Calculated properties

r2SCAN+D3(BJ) gives N incorporated on the S sublattice (NS) in ZrSn2S6 (#162) (substitution level 1/18) a substitutional energy of 2.74 eV.

GGA-PBEsol predicts that As incorporated on the S sublattice (AsS) in Ag2MnGeS4 (#82) (substitution level 1/16) has a substitutional energy of 1.38 eV.

PET-OMat-S+D3(BJ) (machine-learned potential) predicts that Cd substituting for Sn in 4H-SnS2 (P63mc) (1 in 18) has a substitutional energy of 1.91 eV.

PET-OMat-S (machine-learned potential) predicts that Ni incorporated on the Zn sublattice (NiZn) (site 1 of 3) in EuZn11 (#141) (substitution level 1/22) has a substitutional energy of -0.08 eV.

PET-OMat-S (machine-learned potential) gives Te substituting for Se (site 8 of 9) in VPt4SSe9 (P3m1) (1 in 27) (remark: doubtful: it includes the strain energy of another functional's geometry) a substitutional energy of 0.11 eV.

rMS-RPBEl predicts that Hf incorporated on the Y sublattice (HfY) in YPtP (#187) (substitution level 1/12) has a substitutional energy of 1.21 eV.

r2SCAN+rVV10 predicts that Fe incorporated on the Mo sublattice (FeMo) (site 1 of 2) in NbMo5Ir2 (#115) (substitution level 1/20) (remark: doubtful: it includes the strain energy of another functional's geometry) has a substitutional energy of 0.35 eV.

r²SCAN gives Ti substituting for Sc (12-fold site) in Sc5Pd4Si6 (C2/m) (1 in 10) a substitutional energy of 0.64 eV.

HSE gives Ca incorporated on the Mg sublattice (CaMg) in Mg2AuAg (#225) (substitution level 1/16) (remark: doubtful: it includes the strain energy of another functional's geometry) a substitutional energy of 0.30 eV.

r2SCAN+D3(BJ) gives Cl incorporated on the Se sublattice (ClSe) (site 2 of 5) in ordered Ga0.875Al0.125Te0.375Se0.625 (#156) (substitution level 1/15) a substitutional energy of 1.34 eV.

vdW-DF2 gives Cs incorporated on the Rb sublattice (CsRb) in α-RbN3 (#140) (substitution level 1/8) a substitutional energy of 0.04 eV.

HSE gives Nb incorporated on the vanadium sublattice (Nb(V)) (next to 4 Pt and 10 V) in V7Pt (#139) (substitution level 1/28) a substitutional energy of 0.21 eV.

TM gives Mo incorporated on the Nb sublattice (MoNb) (next to 2 Au and 12 Nb) in Nb3Au2 (#139) (substitution level 1/15) (remark: doubtful: it includes the strain energy of another functional's geometry) a substitutional energy of -0.01 eV.

r²SCAN predicts that Cd incorporated on the Sc sublattice (CdSc) (site 1 of 2) in Lu3ScO6 (#148) (substitution level 1/4) has a substitutional energy of 8.66 eV.

r2SCAN+D4 gives Al incorporated on the Cd sublattice (AlCd) in Na2CdSTe (#156) (substitution level 1/9) a substitutional energy of 0.99 eV.

HSE gives Bi incorporated on the Mg sublattice (BiMg) (site 2 of 2) in Mg2SiO4 (#164) (substitution level 1/12) a substitutional energy of 8.13 eV.

SevenNet-0 (machine-learned potential) predicts that Cl incorporated on the Te sublattice (ClTe) in Sn3AsTe2 (#2) (substitution level 1/12) has a substitutional energy of -0.96 eV.

r2SCAN+rVV10 gives Zn incorporated on the Mn sublattice (ZnMn) (site 2 of 2) in CrMn3S6 (#148) (substitution level 1/9) (remark: doubtful: it includes the strain energy of another functional's geometry) a substitutional energy of 1.08 eV.

SevenNet-l3i5 (machine-learned potential) gives Al incorporated on the Si sublattice (AlSi) in BaIr4Si4 (#87) (substitution level 1/12) a substitutional energy of 0.27 eV.

r2SCAN+rVV10 predicts that Co incorporated on the Bi sublattice (Co(Bi)) in tetragonal scheelite BiVO4 (substitution level 1/4) has a substitutional energy of 2.85 eV.

r2SCAN+rVV10 gives Mg incorporated on the In sublattice (MgIn) (site 2 of 2) in NaScIn2Cl6 (#146) (substitution level 1/8) (remark: doubtful) a substitutional energy of -0.34 eV.

HSE gives Si incorporated on the Sb sublattice (Si(Sb)) in A15 V3Sb (#223) (substitution level 1/8) a substitutional energy of -0.87 eV.

GGA-PBEsol gives I incorporated on the Se sublattice (ISe) in MgAgSe2O6 (#12) (substitution level 1/6) a substitutional energy of 1.45 eV.

PBEsol+D3(BJ) gives Ge incorporated on the P sublattice (GeP) (next to 4 Ga) in In2Ga4P5As (#146) (substitution level 1/10) (remark: doubtful: it includes the strain energy of another functional's geometry) a substitutional energy of 1.21 eV.